DFT results

[optB86b-vdW] Ge1 Sb4 Sn1 Te8 (P2/m), ultrathin sheet, number of layers: 2: CBM depth below vacuum = 4.40 eV
[HSE06@PBE] S3 Sb2 (R-3m), ultrathin sheet, 1-layer-thick film: CBM depth below vacuum = 4.87 eV
[PBEsol] Bi1 Li1 O3(11-20) slab (R-3c), slab thickness = 5.4 Å: CBM depth below vacuum = 6.46 eV
[RPBE] In1 N1, (11-20)-oriented slab, ca. 7 Å thick, outermost indium exchanged for gallium: CBM depth below vacuum = 4.70 eV
[PBEsol] Au2O3 (Fdd2), (010) surface, 6.4 Å film: CBM depth below vacuum = 6.43 eV
[PBEsol] Ge1 O4 Si1(001) slab (P2_1/c), slab thickness = 7.0 Å: CBM depth below vacuum = 4.26 eV
[PBE] wurtzite ZnO(10-10) slab, slab thickness = 5.6 Å: CBM depth below vacuum = 4.20 eV [measured: electron affinity 4.6 eV (single crystal, (10-10) face, sputtered and annealed, extrapolated to time zero after annealing, ARUPS)]
[PBEsol] rocksalt BaO(001) slab (Fm-3m), slab thickness = 8.4 Å: CBM depth below vacuum = 1.07 eV [measured: BaO (Fm-3m): electron affinity 1 eV (single crystal, approximate value, optical)]